Simulation summary

When a Cl–Nb defect pair (Cl_O–Nb_Zr) in monoclinic zirconium(IV) oxide (charge +1, spin 1/2, on the O site with 3 Zr at a mean 2.09 Å, about C1 symmetry, nucleus: Zr with 7 O at 2.05 to 2.26 Å, 3.48 Å from the atom with the most spin) is calculated with PBEsol on HSE06 geometries (remark: hardly checked against measurements for such a metal; the isotropic part lacks core polarization), the Zr-91 spin-dipolar hyperfine constant A_dip (A∥ = A_iso + 2A_dip) is -0.48 MHz. We ran PBEsol on HSE06 geometries on an Y–H defect pair (Y_Zr–H_i) in HfZrO4 (hafnium zirconate) in Pc (polar orthorhombic phase, Hf and Zr in alternate (001) planes, charge -1, spin 1/2, about C1 symmetry, nucleus: Zr with 7 O at 2.11 to 2.28 Å and 1 H at 2.50 Å, with the most spin) (remark: hardly checked against measurements for such a metal; this charge is never the stable one; the orbital term is left out, and may be large; the isotropic part lacks core polarization) and found that its Zr-91 spin-dipolar hyperfine constant A_dip (A∥ = A_iso + 2A_dip) is -15.9 MHz. When a Zr substitutional on Hf in ferroelectric orthorhombic hafnium(IV) oxide (charge -1, spin 1/2, about C1 symmetry, nucleus: Zr with 7 O at 2.10 to 2.29 Å, part of the defect and with the most spin) is calculated with r2SCAN on HSE06 geometries (remark: hardly checked against measurements for such a metal; the electron may be partly the host's own; the orbital term is left out, and may be large; the isotropic part lacks core polarization; in a test radical the isotropic part was over 25% off the all-electron value), the Zr-91 spin-dipolar hyperfine constant A_dip (A∥ = A_iso + 2A_dip) is -16.1 MHz. We ran hybrid DFT (HSE06) on a vacancy–H defect pair (V_O–H_i) in zircon-type ZrSiO4 (charge 0, spin 1/2, about Cs symmetry, nucleus: Zr with 7 O at 2.09 to 2.30 Å and 1 H at 2.36 Å, 3.76 Å from the atom with the most spin) (remark: hardly checked against measurements for such a metal; this charge is never the stable one; the orbital term is left out, and may be large; the isotropic part lacks core polarization) and found that its Zr-91 spin-dipolar hyperfine constant A_dip (A∥ = A_iso + 2A_dip) is 6.60 MHz.